First-principles data

Within DFT (r2SCAN), KScC2O6 (R-3) is found to have a volume of 12.8 Å³ per atom.